DFT results

- BaCd2P2 (No. 164), +1% (11-20) biaxial strain, out-of-plane dimension fixed: DFT-PBE hole eff. mass (directional harmonic avg.) 0.162 m0, E_strain 1.860 meV/atom, average in-plane stress (tensile positive) 1.176 GPa
- Pb2SnTiS6 (Amm2): DFT (LDA) (remark: doubtful) hole eff. mass (directional harmonic avg.) 1.477 m0
- ordered K0.25Li1.75O (No. 215): DFT-PBEsol hole eff. mass (directional harmonic avg.) 3.288 m0
- Ge2PBr, freestanding sheet, under an in-plane biaxial strain of +2%: PBE+D2 hole eff. mass (directional harmonic avg.) 0.293 m0
- sinoite (Si2N2O): DFT (LDA) hole eff. mass (directional harmonic avg.) 2.121 m0
- ScInAlN3 (No. 156), ε_biax = -1.5% in the (10-10) plane: DFT (LDA) hole eff. mass (directional harmonic avg.) 0.688 m0, average in-plane stress (tensile positive) -7.410 GPa
- NaLiNb2O6 (No. 146), ε_biax = +1.2% in the (0001) plane: rev-vdW-DF2 hole eff. mass (directional harmonic avg.) 2.762 m0
- GaS (No. 186), shear strain of +2.25% between the [1-100] and [11-20] directions: DFT (LDA) hole eff. mass (directional harmonic avg.) 0.346 m0